nickel disilicide (Fm$\bar{3}$m, cubic), dissolved Sc, Δμ$_{i}$ ≤ 0 and vacancy E$_{f}$ ≥ 0 as the only bounds on the rich limits, no limits from other compounds by PBEsol on r²SCAN geometries (remark: the same calculation in r2SCAN missed its lab check; this route is in doubt) → Ni-rich equilibrium activation enthalpy of diffusion via V_Ni, with its most stable site as the zero of energy 8.13 eV, Si-rich equilibrium activation enthalpy of diffusion via V_Ni, with its most stable site as the zero of energy 4.74 eV
Ni2Al3 (P-3m1), dissolved Mg, rich limits set by the pure elements or spontaneous vacancies, ignoring other compounds by PBEsol on r²SCAN geometries (remark: the same calculation in r2SCAN missed its lab check; this route is in doubt) → Ni-rich equilibrium activation enthalpy of diffusion via V_Ni, with its most stable site as the zero of energy 6.56 eV, Ni-rich equilibrium activation enthalpy of diffusion via V_Al, with its most stable site as the zero of energy 2.69 eV, Al-rich equilibrium activation enthalpy of diffusion via V_Ni, with its most stable site as the zero of energy 2.42 eV, Al-rich equilibrium activation enthalpy of diffusion via V_Al, with its most stable site as the zero of energy 3.72 eV
dinickel silicide (Pnma, orthorhombic), dissolved Bi, Δμ$_{i}$ ≤ 0 and vacancy E$_{f}$ ≥ 0 as the only bounds on the rich limits, no limits from other compounds by PBEsol on r²SCAN geometries (remark: the same calculation in r2SCAN missed its lab check; this route is in doubt) → Ni-rich equilibrium activation enthalpy of diffusion via V_Ni, with its most stable site as the zero of energy 5.59 eV, Si-rich equilibrium activation enthalpy of diffusion via V_Ni, with its most stable site as the zero of energy 1.84 eV
NiAl (Pm-3m), dissolved La, rich limits set by the pure elements or spontaneous vacancies, ignoring other compounds by RPBE on r²SCAN geometries (remark: the same calculation in r2SCAN missed its lab check; may not be converged with the cell's size; this route is in doubt) → Ni-rich equilibrium activation enthalpy of diffusion via V_Ni, with its most stable site as the zero of energy 5.38 eV, Al-rich equilibrium activation enthalpy of diffusion via V_Ni, with its most stable site as the zero of energy 2.26 eV